Computed values

formula	symmetry	functional	result
La1 N1 Ni1 P1	P4/nmm	DFT-r2SCAN	magnetic moment 0.00 μB per atom
O7 V4	P-1	DFT-r2SCAN	largest atomic moment 1.29 μB; magnetisation 0.64 T; size of the spin polarisation at Fermi level 100 %; lead of parallel spins over the best other order 28 meV per magnetic atom